Computed values

orthorhombic Ga3 Ge1 La2 in Fmmm | r2SCAN | hyperbolic window width 0.00 eV | mean ε2 over 800–2500 nm (interband only, no Drude term) 16
orthorhombic Al1 Cu2 Pd5 in Pbam | r2SCAN | worst-axis ρ_0λ 21.3 ×10⁻¹⁶ Ω m²